{"compound": "Fe2Co3Pt3", "space_group": "Fmmm", "method": "MACE-MPA-0 (machine-learned potential)", "bulk modulus [GPa]": 216}
{"compound": "In2GaNAs2", "space_group": "Imm2", "method": "SevenNet-0 (machine-learned potential)", "bulk modulus [GPa]": 52}
{"compound": "PtCo3Si4", "space_group": "R3", "method": "GFN1-xTB (tight binding)", "bulk modulus [GPa]": 146}
{"compound": "PbGe", "space_group": "F-43m", "method": "DFT-PBEsol", "bulk modulus [GPa]": 42}
{"compound": "CuAu-I ordered InGaAs2", "space_group": "P-4m2", "method": "DFT (LDA)", "bulk modulus [GPa]": 65}
{"compound": "HfNbN2", "space_group": "P4/mmm", "method": "DFT (LDA)", "bulk modulus [GPa]": 328}
{"compound": "NiCu2", "space_group": "Fm-3m", "method": "DFT-PBEsol", "bulk modulus [GPa]": 137}
{"compound": "Ga3AlAs4", "space_group": "P3m1", "method": "GFN1-xTB (tight binding)", "bulk modulus [GPa]": 55}
{"compound": "Al", "system": "initial structure: I4/mmm", "method": "revPBE+D3(BJ)", "bulk modulus [GPa]": 94, "expt.": "bulk modulus = 75.2 GPa"}
{"compound": "K2Na3Br5", "space_group": "I4/mmm", "method": "PET-MAD-S 1.6 (machine-learned potential)", "bulk modulus [GPa]": 19}
{"compound": "In2AlPSb2", "space_group": "P3m1", "method": "PW91", "bulk modulus [GPa]": 46}
{"compound": "HfTa3C4", "space_group": "Pm-3m", "method": "DFT-r2SCAN", "bulk modulus [GPa]": 313}